Calculated properties

At the the study of adsorption in BEEF-vdW (on RPBE's structures) level, the (100) surface plane of cubic Mn (manganese metal) (P4₁32) shows a standard deviation of the hydrogen adsorption energy over the BEEF-vdW ensemble of 0.11 eV, a standard deviation of the nitrogen adsorption energy over the BEEF-vdW ensemble of 0.28 eV and a BEEF-vdW error estimate for the adsorption energy of hydrogen relative to that of nitrogen of 0.22 eV.
At the the study of adsorption in BEEF-vdW (on RPBE's structures) level, the (110) B2 cobalt monoaluminide surface (Pm3̄m) shows a standard deviation of the hydrogen adsorption energy over the BEEF-vdW ensemble of 0.08 eV, a Bayesian error estimate for the CO adsorption energy (BEEF-vdW) of 0.14 eV and a standard deviation of E_ads(H) − E_ads(CO) over the BEEF-vdW ensemble of 0.09 eV.